Computed values

* interstitial H defect in the near-interface region of an amorphous Al₂O₃/monolayer WSe₂ stack, depth of 3.3 Å in amorphous Al₂O₃ from interface 2, 1 O neighbor(s) in charge state +1, 2 Al neighbor(s) in charge state -1: HISS (remark: one site in one model; shallow levels aren't counted; includes a wider rearrangement of the stack) ground-state charge for an electron chemical potential at the VBM of monolayer WSe₂ 1 e, stable charge state with the Fermi level at the conduction band minimum of monolayer WSe₂ -1 e